Calculations on Ca2Cu(SeO2Cl)2(SeO3)2 (space group P-1) with r2SCAN+U yield a mean spins with what they induce (Cu) of 1 μB.
Calculations on CrRbCs₂H₆ (space group No. 225) with DFT-r2SCAN yield a mean spins with what they induce (Cr) of 3 μB.
With r2SCAN+U, we obtain for NiLuF₆ (space group No. 12) a mean spins with what they induce (Ni) of 1 μB.
With DFT-r2SCAN, we obtain for Ru₂V₂Y (space group No. 139) (remark: With all its spins parallel, the crystal lies 3.1 meV per spin above this order in r2SCAN, which is far less than in the model. So its spins don't follow the model, and none of these values can be relied on) a mean spins with what they induce (V) of 0.41 μB.
Calculations on Cu₂OF₂ (space group No. 70) with r2SCAN+U yield a mean spins with what they induce (Cu) of 1 μB.
Calculations on SrFe2Si2 (space group I4/mmm) with DFT-r2SCAN (remark: With all its spins parallel, the crystal lies 32 meV per spin above this order in r2SCAN, which is far less than in the model. So its spins don't follow the model, and none of these values can be relied on) yield a mean spins with what they induce (Fe) of 1.99 μB.
Calculations on Nb2Co3Zn (space group P63/mmc) with DFT-r2SCAN yield a mean spins with what they induce (Co) of 2.15 μB.
Calculations on C14 Be₂Cr with DFT-r2SCAN (remark: With all its spins parallel, the crystal lies 369 meV per spin above this order in r2SCAN, which is far less than in the model. So its spins don't follow the model, and none of these values can be relied on; may be wrong, to judge by measurements) yield a mean spins with what they induce (Cr) of 2.55 μB.
With r2SCAN+U, we obtain for MnCr₃P₆O₂₄ (space group No. 1) a mean spins with what they induce (Mn) of 2.6 μB.
With r2SCAN+U, we obtain for In3V2F9 (space group R-3c) a mean spins with what they induce (V) of 2 μB.
Calculations on AlZnNiCo (space group No. 99) with DFT-r2SCAN (remark: With all its spins parallel, the crystal lies 43 meV per spin above this order in r2SCAN, which is far less than in the model. So its spins don't follow the model, and none of these values can be relied on) yield a mean spins with what they induce (Co) of 0.60 μB.
Calculations on MoVN₂ (space group No. 194) with DFT-r2SCAN (remark: With all its spins parallel, the crystal lies 107 meV per spin above this order in r2SCAN, which is far less than in the model. So its spins don't follow the model, and none of these values can be relied on) yield a mean spins with what they induce (V) of 1.45 μB.